Simulation summary

| Compound | Symmetry | Method | Magnetization M [μ_B/atom] |
|---|---|---|---|
| monoclinic Ru<sub>2</sub>Ag<sub>3</sub>As<sub>5</sub> | P2<sub>1</sub>/c | r2SCAN+rVV10 | 0.0 |